Calculated properties

Formula, Space group, System, Method, Remark, Result
amorphous HfO2 on amorphous In3GaZn2O8, -, added O atom (bonded to 3 Hf at 2.13 to 2.23 Å; 2.8 Å into the amorphous HfO2 from the interface) at interstitial O (charge 0; 2.8 Å into the amorphous HfO2 from the interface) in a stack, HSE06 ΔSCF, atoms' shifts narrowly missed their lab check; one small model of the interface; includes a wider rearrangement of the stack; atoms move off their sites, O 1s XPS peak shift toward higher binding energy from the average position inside the amorphous HfO2 before the defect is introduced -0.16 eV
OH-terminated α-Al2O3(0001) with 15.3 bridging OH nm⁻², -, "band of the umbrella of CH3 bonded to Al (2 modes per cell) at the reacting site after the step O-SiMe3* + AlMe3 → O-AlMe2* + SiMe4 (earlier: SiMe3(NMe2) binds at O-H and loses NMe2 as HNMe2), cell area 1.4 nm²", r²SCAN+rVV10, such values missed their lab check in r2SCAN+rVV10; the product may have lower forms, lower end of the band's harmonic frequency range 1208 cm⁻¹; harmonic wave number of the uppermost mode in the band 1221 cm⁻¹; harmonic vibrational frequency for an electric field normal to the surface 1220 cm⁻¹; harmonic frequency for in-plane polarization 1209 cm⁻¹
the second transition state in the aqueous cleavage of the Ga-N bond of Ga(OH)F(H2O)-NHGa(OH)2(H2O) (a cluster model of GaN) by F⁻, -, "3 further explicit waters, etchant at 1 mol/L, a path on which the metal first binds the new group; at this point: Ga-N breaks", ωB97M-V/SMD//B3LYP-D4, -, Ga–N(leaving group) Wiberg bond index 0.11; IAO charge on the central Ga atom 1.41 e; intrinsic atomic orbital (IAO) charge of the departing nitrogen -0.99 e
cubic RhAl, "Pm-3m, no. 221", "Sc diffusion by exchange with a vacancy, Rh-site species + V_Rh pair, chemical-potential range cut off by elemental precipitation or spontaneous vacancies, stability against other compounds not imposed", optB86b-vdW on r²SCAN geometries, the same calculation in r2SCAN missed its lab check; may not be converged with the cell's size; an upper bound; diffusion in real samples may be far faster, "activation energy of diffusion with equilibrium vacancies, Rh-rich 5.03 eV; activation energy of diffusion with equilibrium vacancies, Al-rich 3.30 eV"
"InAs (110) surface, no adsorbates", -, "etch step SF4(g) → 2 F (each on 1 In) + SF2 (on 1 As) (SF4 breaking its S-F bond), 1.57 nm² surface cell", transition-state theory on r²SCAN+rVV10, not checked against measurements; the saddle may be that of another motion, "log₁₀ k at 25 °C (k in s⁻¹, from the initial state) 10.9; log₁₀ k at 250 °C (k in s⁻¹, from the initial state) 11.5; log₁₀ k at 600 °C (k in s⁻¹, from the initial state) 11.8"
pristine Ni(111), -, "ordered monolayer of the phosphonic acid C18H39O3P (R-PO(OH)2 → RPO3H* + ½ H2, R = octadecyl), 4.81 molecules/nm², 1 per cell", rev-vdW-DF2, this kind of calculation missed its lab check; such tilts were far too large, inclination of the molecular tails to the surface normal 31 °
"amorphous mixed oxide of indium, gallium and zinc in the atomic proportions 1:1:4", -, "O atom (bonded to 1 Ga and 3 Zn; to 1 In, 1 Ga and 2 Zn without the defect; 3.51 Å from the defect) at interstitial H (charge -1; as a hydroxyl; nearest metals Zn at 2.3 Å, Zn at 2.7 Å, Zn at 2.7 Å, Ga at 2.8 Å and In at 2.8 Å)", r2SCAN, "not checked against measurements; a learned potential made the glass; metals trap two of the electrons, and in HSE06 such forms are almost never as stable as charge +1; includes a lasting rearrangement of the glass; without the cell's charged background, about 0.2 eV higher per unit of positive charge; with the core hole its sign may differ", initial-state oxygen 1s core-electron binding energy minus its mean value in the film without defects 0.23 eV; defect-induced initial-state shift in the O 1s binding energy of the same atom 0.18 eV
HfZrO4, "Pc, no. 7", "Mg_Hf–Y_Hf center, polar orthorhombic phase, Hf and Zr in alternate (001) planes, charge -1, atom: O with 1 O at 1.51 Å, 1 Mg at 1.99 Å, 1 Zr at 2.22 Å and 1 Y at 3.05 Å, 2.0 Å from the defect", r²SCAN ΔSCF, such values missed their lab check, O 1s binding energy shift with respect to the corresponding site in the pristine bulk 2.15 eV; O 1s core-level binding energy shift relative to the average over O sites in the perfect crystal 1.93 eV; initial-state O 1s binding-energy shift with respect to the corresponding site in the pristine crystal 1.99 eV; core-hole screening component of the oxygen 1s XPS chemical shift vs. the same crystallographic site in the defect-free crystal 0.16 eV
H-free a-SiO_xC_y with 9 at.% C (cell composition Si42C10O64), -, "reaction Si-O + HBr → Si-Br + H-O of one molecule with one Si-O bond, attack at the Si of one SiO4 unit, 1.67 Å bond picked for low final-state energy, leaving O shared by 2 Si with a bridging angle of 133°", r²SCAN+rVV10, the glass is a bond-switching model, "ΔE_ZPE (free gas + empty glass → pre-reactive complex) 0.05 eV; zero-point energy (ZPE) contribution to the transition state energy, referenced to the isolated molecule and the empty glass 0.02 eV; ZPVE contribution to the reaction energy ΔEr (w.r.t. the gas-phase reactant and guest-free glass) 0.14 eV"
α-quartz SiO2(10-10) with 7.6 vicinal silanols per nm², -, "reaction O-H* + WF6 → O-WF5* + HF (first ligand exchange), 1.31 nm² cell", transition-state theory on ωB97M-V//r²SCAN+rVV10, r2SCAN+rVV10 missed its lab check on barriers, "log10(rate/s⁻¹) per free site from the gas at 1 Torr, 100 °C -3.2; log10(rate/s⁻¹) per free site from the gas at 1 Torr, 200 °C -2.4; log10(rate/s⁻¹) per free site from the gas at 1 Torr, 300 °C -1.9; log10(rate/s⁻¹) per free site from the gas at 1 Torr, 400 °C -1.6; lg(k/s⁻¹), adsorbed state → TS, at 100 °C 3.6; lg(k/s⁻¹), adsorbed state → TS, at 200 °C 5.1"
VSi2, P6222, "randomly placed interstitial O atoms, 12.2 per 100 lattice sites, begun with parallel moments", PBEsol, the interstitials may not be on their most stable site, N(EF) 0.45 states/(eV atom)
one nitrogen atom adsorbed on a 1T-phase ZrS2 monolayer, -, -, rev-vdW-DF2, "not checked against measurements; the adatom is metastable, as it's lower once it enters or rearranges the surface", adatom binding energy relative to the free atom (negative = bound) -2.290 eV
hydroxylated m-HfO2(-111) slab with 2.3 singly coordinated and 2.3 bridge-bonded OH groups per nm² of surface, -, "C atom (in C12H14Hf; bonded to 3 C and Hf; C-C 1.41 to 1.49 Å, C-Hf 2.61 Å) of the adsorbed product of the step O-H* + O-Hf(MeCp)2(OMe)* → (O)2Hf(MeCp)2* + MeOH (earlier: Hf(MeCp)2Me(OMe) binds at O-H and loses Me as CH4), coverage 0.76 × 10¹⁴ cm⁻²", PBEsol ΔSCF on r²SCAN+rVV10 geometries, not checked against measurements; the product may have lower forms, core-level C 1s binding-energy shift (relative to C bonded to 3 C and Hf in gaseous Hf(MeCp)2Me(OMe)) 0.04 eV
amorphous gallium-zinc oxide (5:1 Ga:Zn), -, "O atom (of a hydroxyl; neighbours Ga at 1.99 Å (which has 5 O), Zn at 2.07 Å (5 O), Zn at 2.16 Å (3 O); H at 0.973 Å; 0.97 Å from the defect) at interstitial H (charge -1; as a hydroxyl; nearest metals Zn at 2.5 Å, Ga at 2.5 Å, Zn at 2.6 Å, Ga at 2.8 Å and Ga at 3.0 Å)", r2SCAN, "not checked against measurements; a learned potential made the glass; metals trap two of the electrons; without the cell's charged background, about 0.2 eV higher per unit of positive charge; with the core hole its sign may differ", initial-state oxygen 1s core-electron binding energy minus its mean value in the film without defects 0.52 eV; defect-induced initial-state shift in the O 1s binding energy of the same atom 1.30 eV
"MFM capacitor at V = 0 (film: Pca21 HfO2 (001), both electrodes: TiN (111) with Ti termination)", -, "8 cation planes thick, rock-salt TiN strained to fit the film, abrupt single-domain model, polarization counted from cubic fluorite, with 1 O added for each outermost cation at its top interface", r²SCAN+rVV10, not checked against measurements, shift in the average of the top and bottom electron barriers on switching the polarization from down to up -0.46 eV; up-polarity energy with respect to down polarity -0.36 J m-2; VTE at which both polarities are equally favorable in energy (first-order estimate) 0.35 V
amorphous indium-gallium oxide (2:1 In:Ga), -, "O atom (neighbours Ga at 2.00 Å (which has 5 O), In at 2.09 Å (5 O), In at 2.16 Å (6 O), In at 2.44 Å (7 O)), pristine, quenched model 2, 1 eV broadening, energies calibrated against the measured ZnO peak", r²SCAN with half a core hole, not checked against measurements; a learned potential made the glass, O K-edge σ_abs at peak 1 of 3 0.99 Mb; absolute height of the 2nd of 3 peaks in the oxygen K-edge absorption spectrum 0.97 Mb; oxygen K-edge X-ray absorption cross section at peak 3 of 3 0.46 Mb
reaction MoO2(acac)2(g) + Al(CH3)3(g) → Mo(s) + Al(acac)(CH3)2(g) + 1/2 CH3C(O)CHCCH2(g) + 7/2 HCHO(g), -, acac: acetylacetonate, r²SCAN+rVV10//rev-vdW-DF2, "this method missed its lab check, putting depositions too far uphill", reaction energy without zero-point or thermal corrections 4.61 eV; Gibbs free energy of reaction at 200 °C and 1 bar partial pressure of each gas 2.09 eV; Gibbs free energy of reaction at 300 °C and 1 bar partial pressure of each gas 1.62 eV; Gibbs free energy of reaction at 400 °C and 1 bar partial pressure of each gas 1.16 eV
SiH3CH3 on Si-terminated tetragonal MoSi2(112) with 9.7 CO nm⁻² preadsorbed, -, surface cell area 1.24 nm², optB88-vdW//rev-vdW-DF2, the same calculation in rev-vdW-DF2 missed its lab check on clean surfaces; the surface itself rearranges; the layer rearranges into a lower form than its reference; an adsorbed state may be short-lived; the layer has a lower arrangement that the search missed; may include a further rebuilding of the surface, "surface binding energy of the adsorbate, Eb (negative if bound) -0.59 eV; change in adsorption energy relative to the clean surface (positive = weaker binding) -0.21 eV"
pristine Nb(110), -, "ordered monolayer of the carboxylic acid C13H26O2 (R-COOH → RCOO* + ½ H2, R = dodecyl), 4.34 molecules/nm², 1 per cell", BEEF-vdW on rev-vdW-DF2 geometries, "this kind of calculation missed its lab check; such changes were mostly too negative; a carboxylate has bent over, and binds through its carbon too", work function shift ΔΦ on coating -1.08 eV
clean (110) facet of NiAl, -, "ordered monolayer of the phosphonic acid C10H6F17O3P (R-PO(OH)2 → RPO3* + H2, R = 1H,1H,2H,2H-perfluorodecyl)", optB88-vdW on rev-vdW-DF2 geometries, "not checked against measurements; a small difference, which magnifies errors", "reaction energy ΔEr per molecule inserted into the monolayer (from 2.47 to 2.89 molecules/nm², negative if downhill) -4.4 eV; reaction energy ΔEr per molecule inserted into the monolayer (from 2.89 to 3.46 molecules/nm², negative if downhill) -3.7 eV"
Rh(100) with adsorbed CHCCHCO, -, -, r²SCAN+rVV10//rev-vdW-DF2, the same calculation in rev-vdW-DF2 missed its lab check on binding energies, Gibbs free energy change on adsorption (harmonic) at 200 °C and 10 Pa -3.55 eV; Gibbs free energy change on adsorption (harmonic) at 300 °C and 10 Pa -3.25 eV; Gibbs free energy change on adsorption (harmonic) at 400 °C and 10 Pa -2.94 eV
O interstitial in amorphous In-Ga-Zn-O (In:Ga:Zn = 4:1:1), -, "at a site where it rests at charge 0 as a peroxide ion, with O bonded to Zn at 2.08 Å, In at 2.16 Å, and O bonded to In at 2.18 Å, In at 2.31 Å, Zn at 2.36 Å, Fermi level at the conduction band minimum, against ½O2", DD-PBE0, "a learned potential made the glass; not checked against measurements, and a related check on crystals missed; one site in one model", E^f (q = -2) -1.15 eV
a-In-Sc-O (In:Sc = 5:1) containing an H_i defect, -, "per-site values, averaged", DD-PBE0, "a learned potential made the glass; not checked against measurements; leaves out levels buried in the valence band, so may be too shallow; some of its traps are shallow in r2SCAN, and may ionise in a larger cell", "filled defect level Ed − E_CBM (Kohn-Sham), charge -1, as a hydroxyl beside two trapped electrons -1.48 eV"
indium at the coincidence-lattice interface between the (001) faces of Mo and TiN, -, "solute at an Mo site, 3.0 Å from the interface plane, 0.79 nm² of interface per solute atom, matching 8:9 surface unit cells, rotated 45°, TiN at -0.7% and -0.7% strain", r2SCAN, "not checked against measurements; an idealized interface, with no sites tried inside the TiN", segregation energy relative to a substitutional site in bulk Mo (negative = favorable segregation) -0.47 eV